First-principles data

r²SCAN gives BaW3Se3 [P63/m] a density of 9.599 g/cm³, a mean distance to the nearest neighbour of 2.782 Å, a lattice constant a of 9.084 Å, a lattice constant c of 4.482 Å and a mean distance from W to its 10 nearest neighbours of 2.712 Å.
r2SCAN+rVV10 gives Pb4Cd2O4BrCl3 [P1] a density of 7.099 g/cm³, a mean distance to the nearest neighbour of 2.368 Å, a lattice constant a of 6.446 Å, a lattice constant b of 7.006 Å, a lattice constant c of 7.646 Å and a mean distance from Cl to its 2 nearest neighbours of 2.731 Å.
r²SCAN gives Ba3SrCa2O6 [P-62m] a density of 5.309 g/cm³, a mean distance to the nearest neighbour of 2.541 Å, a lattice constant a of 6.214 Å, a lattice constant c of 6.321 Å, a mean distance from Sr to its 6 nearest neighbours of 2.595 Å and a mean distance from Ca to its 6 nearest neighbours of 2.504 Å.
r²SCAN predicts that TaNb2Ge2 [P4/mbm] has a density of 10.24 g/cm³, a mean distance to the nearest neighbour of 2.607 Å, a lattice constant a of 6.834 Å, a lattice constant c of 3.555 Å and a mean distance from Ta to its 4 nearest neighbours of 2.668 Å.